First-principles data

| Compound | Case | Functional | E_vac − E_F [eV] |
|---|---|---|---|
| SrSnP | (100) film, about 9 Å thick (on the ordered crystal's own axes), with Sb for the outermost Sn | PBE+SOC | 3.32 |